r²SCAN predicts that Fe5As4 in Imm2 has a density of 7.285 g/cm³, an average distance from each atom to its closest neighbor of 2.453 Å, a length of lattice vector a of 3.749 Å, a lattice parameter b of 10.35 Å, a length of lattice vector c of 6.799 Å and an avg. distance from As to its 7 NNs of 2.536 Å.
PBEsol predicts that the (110) surface of HgSe in Pmn21 (7.8 Å film) (remark: doubtful: the cells may differ in a second way, such as a distortion that only some of them made, so their differences needn't come from the stated change) has a surface formation energy of 0.05 J/m2.
PBEsol gives a Zr2Ni3Sn2(11-20) slab in R3m (slab thickness = 10.9 Å) a DOS near EF (about ±0.2 eV) of 0.760 states/eV per atom.
LDA predicts that Cd substituting for Mg (site 3 of 3) in Mg2Pt3Al in Cmmm (1 in 12) (remark: doubtful: it includes the strain energy of another functional's geometry) has a ΔE_sub of 0.95 eV.
HSE06 predicts that the (001) surface of Sc6MnGa5 in Immm (6.9 Å film) has a DOS near EF (about ±0.2 eV) of 0.416 states/eV per atom.
HSE06 predicts that Re(Pt) (10-fold site) in Pt3Ge2 in Cmcm (Re doping level: 8.33%) has a DOS near EF (about ±0.4 eV) of 0.304 states/eV per atom.
PBEsol predicts that IrCo3Ag3Cu in P-4m2 has a length of lattice vector a of 3.853 Å and a length of lattice vector c of 7.219 Å.
HSE06 predicts that a thortveitite-type cobalt pyrophosphate(110) slab (slab thickness = 10.0 Å) has an average distance from each atom to its closest neighbor of 1.619 Å, a geometric slab thickness excluding atomic radii of 9.083 Å and a shortest interatomic distance of 1.511 Å.
rVV10 gives a sheet of HfSn2S2Se4 in C2/m (1 layer) a ΔEf of -0.56 eV per atom.
r²SCAN gives Pt5PbP in P4/mmm a length of lattice vector a of 3.975 Å, a length of lattice vector c of 7.291 Å, a density of 17.50 g/cm³, an average distance from each atom to its closest neighbor of 2.541 Å and an avg. distance from Pb to its 12 NNs of 2.935 Å.
HSE06 gives CdSiN2 in I-42d a computed largest energy gap near the Fermi level of 3.011 eV and a computed HOMO-LUMO gap of 3.011 eV.
vdW-DF-C09 predicts that a (100) film of BaZn2InSn (~9 Å thick, indexed on the ordered crystal's axes, outermost In replaced by Ag) has a DOS near EF (about ±0.2 eV) of 0.400 states/eV per atom.
GW (G₀W₀@r²SCAN) predicts that MgCu2SiS3Se in Cm has a computed largest energy gap near the Fermi level of 2.302 eV and a computed HOMO-LUMO gap of 2.302 eV.
sX-LDA gives a lithium iodide(110) slab in Fm-3m (slab thickness = 8.4 Å) (remark: doubtful: it includes the strain energy of another functional's geometry) a surface formation energy of 0.24 J/m2.
PET-MAD-S 1.6 (machine-learned potential) gives LaRhNP in P4/nmm a lowest q = 0 optical phonon frequency ν_opt (minus sign if imaginary) of 98.36 cm⁻¹.
AM05 predicts that CoNiCu3 in R3m (remark: doubtful: it includes the strain energy of another functional's geometry) has a ΔEf of 0.07 eV per atom.
r²SCAN gives Ta(Ti) in L12 TiIr3 (sublattice concentration 1/8) a length of lattice vector a of 3.857 Å, a ⟨d⟩ from the doped site to its 12 NNs of 2.737 Å and a relative change in volume per atom of 0.491 %.
LDA predicts that a Cu2Ru3O8(100) slab in C2/m (slab thickness = 4.7 Å) has an electron work function of 5.53 eV.
EAM (force field) predicts that Pd6Ag2Cu3 in R-3m has a second-order elastic constant C44 of 35.52 GPa and a Poisson's ratio from the Hill-averaged bulk and shear moduli of 0.378.
HSE06 gives neutral V(Pt) in Sr3Pt4Zn4 in I-42m (33-site supercell) a DOS near EF (about ±0.4 eV) of 0.303 states/eV per atom.
HSE06 predicts that an ordered AlP0.5As0.5(100) slab in Pmn2_1 (slab thickness = 5.9 Å) has a computed E_gap of 1.89 eV.
MACE-MPA-0+D3(BJ) (machine-learned potential) predicts that Hf2PtS3Se3 in Cm has a ΔEf of -1.07 eV per atom.
r²SCAN gives neutral Ga(Ir) in Y2Ir3Ga in R-3m (24-site supercell) a mean outward NN displacement Δr around the defect of 0.021 Å and a greatest distance moved by any host atom of 0.100 Å.
LDA predicts that Sr(Ca) in CaPtAs in P-6m2 (Sr doping level: 25%) has a DOS near EF (about ±0.4 eV) of 0.456 states/eV per atom.
r²SCAN predicts that a sheet of ordered MoS0.5Se0.5Te (remark: doubtful) has an ionization potential of 5.35 eV.
PBEsol predicts that neutral V(Ta) (next to 5 Si, 6 Ta and 4 Ti) in Ti5Ta5Si6 in Amm2 (32-site supercell) has a DOS near EF (about ±0.4 eV) of 0.686 states/eV per atom.
MACE-MPA-0 (machine-learned potential) gives neutral O(i) in ordered Mg0.5Cd0.5S0.5Te0.5 in I2_12_12_1 (32 atoms per supercell, pure elements as reference) an E_form of -0.93 eV.
r²SCAN+SOC gives the (001) surface of BaSr2Pd in Cmcm (20.7 Å film) an electron work function of 2.46 eV.
r²SCAN gives CaLa2CrO6 in R-3 a length of lattice vector a of 5.799 Å and a length of lattice vector c of 13.52 Å.
PBEsol predicts that Ta substituting for Te in Li2SiTeO6 in R3 (1 in 7) has a cell spin magnetic moment of 1 μ_B and a largest local spin magnetic moment μ_spin of 0.114 μ_B.
HISS predicts that an AcScTeO6(11-20) slab in P312 (slab thickness = 5.4 Å) (remark: doubtful: it includes the strain energy of another functional's geometry) has a surface formation energy of 1.23 J/m2.
PET-MAD-S 1.6 (machine-learned potential) predicts that FrK2Ag3Bi2 in R-3m has a ΔEf of -0.33 eV per atom.